[HSEsol] Ir5Re in Cmmm: bulk modulus K = 421 GPa
[CHGNet 0.3.0 (machine-learned potential)] CrGe2 in P6222 (remark: without LO-TO splitting): highest Γ-point phonon frequency = 215 1/cm
[r²SCAN] Ir3Ti in R-3m: bulk modulus K = 321 GPa
[LDA] niobium monosulfide (NbS) in P-6m2: formation enthalpy = -1.20 eV/atom